Calculated properties

Q: What does PBEsol on HSE06 geometries give for the Al_Hf-N_O associate in orthorhombic HfO₂ (Pca2₁, no. 29) (charge -1, spin 1/2, on the O site with 3 Hf at a mean 2.10 Å, about C1 symmetry, nucleus: O with 4 Hf at 2.12 to 2.27 Å, 2.91 Å from the atom with the most spin) (remark: the electron may be partly the host's own)?
A: The isotropic ¹⁷O hyperfine coupling a is -4.61 MHz, the axial ¹⁷O hyperfine coupling b (A∥ = a + 2b) is -3.62 MHz, the quadrupole coupling eQVzz/h of ¹⁷O is -1.05 MHz and the net spin on the atom (in its Voronoi cell) is 0.023 electrons.

Task: estimate the PBEsol on HSE06 geometries result for a Ta_Al center in alpha-Al₂O₃ (R3̄c, no. 167) (charge -1, spin 3/2, about C3 symmetry, nucleus: O with 4 Al at 1.85 to 2.00 Å, 3.23 Å from the atom with the most spin, mean of 3 alike).
Answer: isotropic ¹⁷O hyperfine coupling a -2.21 MHz, axial ¹⁷O hyperfine coupling b (A∥ = a + 2b) -0.50 MHz, quadrupole coupling eQVzz/h of ¹⁷O 2.14 MHz and net spin on the atom (in its Voronoi cell) 0.018 electrons